{"formula": "InSb (space group F-43m) doped with 2.3×10²⁰ cm⁻³ Ge occupying 1.56% of the Sb sublattice", "case": "periodic impurity array (q = 0), undoped r2SCAN+rVV10 latt. params., w/o SOC", "xc": "LAK on r2SCAN geometries", "remark": "the same calculation in HSE06 missed its lab check", "computed Δ(EC − EV) on doping for the host-like band edges [eV]": -0.021}
{"formula": "niobium-doped rutile GeO2 (P42/mnm), 4.17% Ge-site substitution, 1.5×10²¹ cm⁻³", "case": "neutral dopants arranged periodically, fixed undoped r2SCAN cell, without spin-orbit interaction", "xc": "HSE06 on r2SCAN geometries", "remark": "not checked against measurements; other states lie between the host-like edges", "computed Δ(EC − EV) on doping for the host-like band edges [eV]": 0.224, "computed gap between occupied and unoccupied bands of the doped supercell at the sampled k-points [eV]": 1.395}
{"formula": "AlN (P63mc) with Se on 2.78% of the N sites (1.3×10²¹ cm⁻³)", "case": "periodic array of neutral dopants, at the undoped r2SCAN lattice, site symmetry m, no spin-orbit coupling", "xc": "HSE06 on r2SCAN geometries", "remark": "not checked against measurements; other states lie between the host-like edges", "computed Δ(EC − EV) on doping for the host-like band edges [eV]": -0.055, "computed gap between occupied and unoccupied bands of the doped supercell at the sampled k-points [eV]": 1.335}
{"formula": "orthorhombic Pmc2₁ MgZnO2 with Nb at 1.3×10²¹ cm⁻³ on 6.25% of Mg sites", "case": "long-range-ordered alloy, regularly spaced neutral dopants, constrained to the pristine r2SCAN cell, no SO coupling", "xc": "r2SCAN", "remark": "the same calculation in HSE06 missed its lab check", "computed Δ(EC − EV) on doping for the host-like band edges [eV]": -0.013}
{"formula": "2H-MoS2 (P63/mmc) doped on the Mo site to Zr/(Zr + Mo) = 12.5% (2.3×10²¹ cm⁻³)", "case": "bulk layered compound, periodic impurities in the neutral charge state, lattice vectors from r2SCAN+rVV10 before doping, SOC off", "xc": "LAK on r2SCAN+rVV10 geometries", "remark": "the same calculation in HSE06 missed its lab check", "computed Δ(EC − EV) on doping for the host-like band edges [eV]": -0.220}
{"formula": "bismuth-doped diamond (Fd-3m, 0.781% of C sites substituted, 1.4×10²¹ cm⁻³)", "case": "neutral dopants arranged periodically, fixed undoped r2SCAN cell, without spin-orbit interaction", "xc": "HSE06 on r2SCAN geometries", "remark": "not checked against measurements; its carriers are neither clearly free nor bound", "computed Δ(EC − EV) on doping for the host-like band edges [eV]": -0.341}
{"formula": "substitutionally Ga-doped w-CdS (P6₃mc), Ga_Cd at 1.39% site fraction of the Cd sublattice, 2.8×10²⁰ cm⁻³", "case": "periodic impurity array (q = 0), undoped r2SCAN+rVV10 latt. params., w/o SOC", "xc": "TASK on r2SCAN geometries", "remark": "the same calculation in HSE06 missed its lab check", "computed Δ(EC − EV) on doping for the host-like band edges [eV]": -0.061}
{"formula": "InSb (space group F-43m) doped with 2.3×10²⁰ cm⁻³ Mg occupying 1.56% of the In sublattice", "case": "periodic impurity array (q = 0), undoped r2SCAN+rVV10 latt. params., w/o SOC", "xc": "TASK on r2SCAN geometries", "remark": "the same calculation in HSE06 missed its lab check", "computed Δ(EC − EV) on doping for the host-like band edges [eV]": 0.037}
{"formula": "InAlP2 (P-4m2) with 1.56% of the P sites occupied by O (3.4×10²⁰ cm⁻³)", "case": "long-range-ordered alloy, regularly spaced neutral dopants, constrained to the pristine r2SCAN cell, no SO coupling", "xc": "TASK on r2SCAN geometries", "remark": "not checked against measurements; other states lie between the host-like edges; the band edge that is followed isn't the host's outermost in this method", "computed Δ(EC − EV) on doping for the host-like band edges [eV]": 0.056}
{"formula": "Zn2SnO4 (P4122) with Mo on 12.5% of the Sn sites (1.5×10²¹ cm⁻³)", "case": "periodic array of neutral dopants, at the undoped r2SCAN lattice, no spin-orbit coupling", "xc": "TASK on r2SCAN geometries", "remark": "not checked against measurements; other states lie between the host-like edges", "computed Δ(EC − EV) on doping for the host-like band edges [eV]": 0.180}
{"formula": "BP (F-43m) with Si on 6.25% of the B sites (2.7×10²¹ cm⁻³)", "case": "periodic array of neutral dopants, at the undoped r2SCAN lattice, no spin-orbit coupling", "xc": "LAK on r2SCAN geometries", "remark": "the same calculation in HSE06 missed its lab check", "computed Δ(EC − EV) on doping for the host-like band edges [eV]": -0.131}
{"formula": "wz-CdSe (P6_3mc) with In substituting on 6.25% of the Cd sites, 1.1×10²¹ cm⁻³", "case": "periodic impurity array (q = 0), undoped r2SCAN+rVV10 latt. params., w/o SOC", "xc": "r2SCAN", "remark": "the same calculation in HSE06 missed its lab check", "computed Δ(EC − EV) on doping for the host-like band edges [eV]": -0.166}
{"formula": "tin-doped cubic-phase SrTiO3 (Pm-3m) (Sn on 3.7% of Ti sites, 6.2×10²⁰ Sn atoms per cm³)", "case": "neutral dopants arranged periodically, fixed undoped r2SCAN cell, without spin-orbit interaction", "xc": "LAK on r2SCAN geometries", "remark": "the same calculation in HSE06 missed its lab check; forms that distort the whole host were lower", "computed Δ(EC − EV) on doping for the host-like band edges [eV]": 0.043}
{"formula": "Br-doped ZnTe (F-43m, 6.25% of Te sites substituted, 1.1×10²¹ cm⁻³)", "case": "periodic impurity array (q = 0), undoped r2SCAN+rVV10 latt. params., w/o SOC", "xc": "LAK on r2SCAN geometries", "remark": "the same calculation in HSE06 missed its lab check", "computed Δ(EC − EV) on doping for the host-like band edges [eV]": -0.186}
{"formula": "InP (space group F-43m) doped with 3.1×10²⁰ cm⁻³ Ca occupying 1.56% of the In sublattice", "case": "periodic impurity array (q = 0), undoped r2SCAN+rVV10 latt. params., w/o SOC", "xc": "LAK on r2SCAN geometries", "remark": "the same calculation in HSE06 missed its lab check", "computed Δ(EC − EV) on doping for the host-like band edges [eV]": 0.016}
{"formula": "In2O3 (Ia-3) with Br on 4.17% of the O sites (1.9×10²¹ cm⁻³)", "case": "periodic array of neutral dopants, at the undoped r2SCAN lattice, no spin-orbit coupling", "xc": "r2SCAN", "remark": "the same calculation in HSE06 missed its lab check", "computed Δ(EC − EV) on doping for the host-like band edges [eV]": 0.030}
{"formula": "GaSb (space group F-43m) doped with 5.5×10²⁰ cm⁻³ Te occupying 3.12% of the Sb sublattice", "case": "periodic impurity array (q = 0), undoped r2SCAN+rVV10 latt. params., w/o SOC", "xc": "r2SCAN", "remark": "the same calculation in HSE06 missed its lab check", "computed Δ(EC − EV) on doping for the host-like band edges [eV]": -0.004}
{"formula": "BAs (space group F-43m) doped with 5.7×10²⁰ cm⁻³ Be occupying 1.56% of the B sublattice", "case": "neutral dopants arranged periodically, fixed undoped r2SCAN cell, without spin-orbit interaction", "xc": "LAK on r2SCAN geometries", "remark": "the same calculation in HSE06 missed its lab check", "computed Δ(EC − EV) on doping for the host-like band edges [eV]": -0.050}
{"formula": "MgZnO2 (Pmc21) with Ga on 3.12% of the Mg sites (6.6×10²⁰ cm⁻³)", "case": "ordered alloy, periodic array of neutral dopants, at the undoped r2SCAN lattice, no spin-orbit coupling", "xc": "LAK on r2SCAN geometries", "remark": "the same calculation in HSE06 missed its lab check", "computed Δ(EC − EV) on doping for the host-like band edges [eV]": -0.076}
{"formula": "InAlP2:Cd (P-4m2, [Cd] = 3.4×10²⁰ cm⁻³, 3.12% of In sites)", "case": "long-range-ordered alloy, regularly spaced neutral dopants, constrained to the pristine r2SCAN cell, no SO coupling", "xc": "LAK on r2SCAN geometries", "remark": "the same calculation in HSE06 missed its lab check", "computed Δ(EC − EV) on doping for the host-like band edges [eV]": -0.048}
{"formula": "AlAs (space group F-43m) doped with 3.4×10²⁰ cm⁻³ Ge occupying 1.56% of the Al sublattice", "case": "neutral dopants arranged periodically, fixed undoped r2SCAN cell, without spin-orbit interaction", "xc": "LAK on r2SCAN geometries", "remark": "not checked against measurements; other states lie between the host-like edges", "computed Δ(EC − EV) on doping for the host-like band edges [eV]": -0.006}
{"formula": "In2O3 (Ia-3) with Se on 6.25% of the In sites (1.9×10²¹ cm⁻³)", "case": "periodic array of neutral dopants, site beside 6 O, at the undoped r2SCAN lattice, site symmetry 1, no spin-orbit coupling", "xc": "LAK on r2SCAN geometries", "remark": "the same calculation in HSE06 missed its lab check; another form is close in energy, and other methods may prefer it", "computed Δ(EC − EV) on doping for the host-like band edges [eV]": 0.376}
{"formula": "Si3Ge:Te (P-4m2, [Te] = 3.8×10²⁰ cm⁻³, 1.04% of Si sites)", "case": "ordered (non-random) alloy, ordered array of neutral dopants, site adjacent to 2 Si and 2 Ge atoms, undoped-host r2SCAN cell, site point group C2v, SOC off", "xc": "LAK on r2SCAN geometries", "remark": "the same calculation in HSE06 missed its lab check; another form is close in energy, and other methods may prefer it; its carriers are neither clearly free nor bound", "computed Δ(EC − EV) on doping for the host-like band edges [eV]": -0.027}
{"formula": "Sn-doped GaSb (F-43m, 6.25% of Ga sites substituted, 1.1×10²¹ cm⁻³)", "case": "periodic impurity array (q = 0), undoped r2SCAN+rVV10 latt. params., w/o SOC", "xc": "r2SCAN", "remark": "the same calculation in HSE06 missed its lab check", "computed Δ(EC − EV) on doping for the host-like band edges [eV]": -0.018}